formula & symmetry & case & method & γ$_{surf}$ [J m⁻²] \\
\hline
RuZrAs & P-62m & (20-21) surface plane & r2SCAN & 1.59 \\